formula, symmetry, case, functional, result
(001)-oriented Sc₃Se surface, Cmcm, 16.9 Å slab, PBEsol, E_surf 1.55 J m⁻²
GeNiO₃, R3̄, -, PET-OMat-S (machine-learned potential), mean atomic volume 10.0 Å³ per atom